[Ir(OH)2(H2O)4]⁺ cation in water, singlet state, octahedral geometry / B3LYP-D4/C-PCM with 12 explicit outer waters / mean bond length from Ir to hydroxide: 2.041 Å / mean bond length from Ir to water: 2.090 Å / mean number of hydrogen bonds donated to the outer waters: 8.7 / mean number of hydrogen bonds accepted from the outer waters: 6
aqueous [Ir(OH)5(H2O)]²⁻, octahedral, singlet / B3LYP-D4/C-PCM with 12 explicit outer waters / mean bond length from Ir to hydroxide: 2.072 Å / mean bond length from Ir to water: 2.122 Å / mean number of hydrogen bonds donated to the outer waters: 5.3 / mean number of hydrogen bonds accepted from the outer waters: 10